crystal  space group  system  functional  remark  result
Cd3HgSeTe3  Cm  -  HSE06  -  mean atomic volume 33.7 Å³/atom
Ag4Sn2Se5  C2/m  -  LDA  -  density of electronic states g(E) within roughly 0.4 eV on either side of the Fermi level 0.457 states/eV per atom
Y2Rh2Zn  Immm  (010) surface, 11.6 Å film  r²SCAN+D3(BJ)  -  E_surf 1.80 J/m^2
CuIn2PSe2(100)  I-4m2  4.1 Å thick film  LDA  doubtful: it includes the strain energy of another functional's geometry  E_surf 0.52 J/m^2
Br6Li2Pt  P-31m  -  rVV10  -  formation energy from the elements -1.14 eV per atom
AgCuScY(110)  P4mm  7.2 Å thick film  HSEsol  -  computed electronic band gap 0.00 eV
AgCu2O4  C2/c  substitutional platinum impurity at the copper site (PtCu), site fraction 1/8  AM05  -  density of electronic states g(E) within roughly 0.4 eV on either side of the Fermi level 0.415 states/eV per atom
Pt2Cu5Zn  Pbam  -  HSE12s  -  density of electronic states g(E) within roughly 0.4 eV on either side of the Fermi level 0.162 states/eV per atom
6H-BaFeO3  -  substitutional rhodium impurity at the iron site (RhFe) (site 1 of 2), site fraction 1/6  r²SCAN  -  density of electronic states g(E) within roughly 0.4 eV on either side of the Fermi level 0.263 states/eV per atom; spin polarization near the Fermi level -25.68 %; total spin moment ms of the cell 19.02 μ_B; largest single-site spin moment (m_max) 3.800 μ_B
Cr4HfTi  F-43m  -  HSE06  -  density of electronic states g(E) within roughly 0.4 eV on either side of the Fermi level 0.430 states/eV per atom
SrMg2PtSi  I4mm  (100) surface, 4.4 Å film  PBEsol  -  workfunction 2.56 eV
Al2Au7Mg  Fmmm  substitutional silver impurity at the gold site (AgAu) (11-fold site), site fraction 1/21  PBEsol  -  energy of substitution 0.35 eV